Calculated properties

Task: estimate the HSE06 on r2SCAN geometries result for an O atom (bonded to 2 In and 2 Zn; 3.29 Å from the defect) at interstitial H (charge +1; as a hydroxyl; nearest metals Zn at 2.3 Å, Zn at 2.6 Å, Zn at 2.6 Å, Zn at 2.7 Å and Ga at 2.8 Å) in a-InGaZnO4 (remark: such values missed their lab check; a learned potential made the glass).
Answer: ¹⁷O quadrupolar coupling constant C_Q -3.12 MHz